Calculated properties

Calculations on the reaction Ta(N(CH3)2)2* → Ta(N(CH3)2)* + N(CH3)2* on Al-terminated Al3Ta(110) precovered with 17.2 Al per nm² (surface cell area 1.4 nm²) with harmonic transition-state theory on rev-vdW-DF2 (remark: this method missed its lab check on clean surfaces' barriers; the surface itself rearranges; an adsorbed state may be short-lived; a lower path, on which other bonds change too, may exist) yield a log10 of the reverse rate coefficient in s⁻¹ per surface site at 300 °C, for unit coverages of the reacting species of 4.1.